{"compound": "S1 Se1 Sn1", "space_group": "P2₁/m", "system": "two-dimensional (2D) nanosheet, 1 layer thick", "method": "r2SCAN+D3(BJ)", "electron affinity [eV]": 5.17}
{"compound": "As1 Ga1 In1 N1", "space_group": "R3m", "system": "(11-20) surface plane, 7.2 Å thin film", "method": "GGA-PBEsol", "electron affinity [eV]": 4.37}
{"compound": "O4 Si1 Ti1", "space_group": "C2/m", "system": "(100) surface plane, 8.9 Å thin film", "method": "r²SCAN", "electron affinity [eV]": 4.25}
{"compound": "CuScSe2", "space_group": "I-42d", "system": "(110) surface, 4.0 Å film", "method": "GGA-PBEsol", "electron affinity [eV]": 3.75}
{"compound": "β-GaS", "system": "two-dimensional (2D) nanosheet, thickness of 3 layers", "method": "vdW-DF2", "electron affinity [eV]": 5.05}
{"compound": "rutile TiO2", "space_group": "P42/mnm", "system": "(110) surface, 9.7 Å film", "measured": "TiO2 (rutile, P42/mnm): electron affinity 4 eV", "method": "rVV10", "electron affinity [eV]": 6.08}
{"compound": "SnSi2Ge3", "space_group": "P3m1", "system": "(11-20) surface, 6.2 Å film, hydrogen-capped", "method": "LDA", "electron affinity [eV]": 3.46}
{"compound": "Au1 Lu1 Sn1", "system": "(110) thin film, approx. thickness 7 Å, Zn instead of the outermost Au", "method": "GGA-PBE", "electron affinity [eV]": 3.97}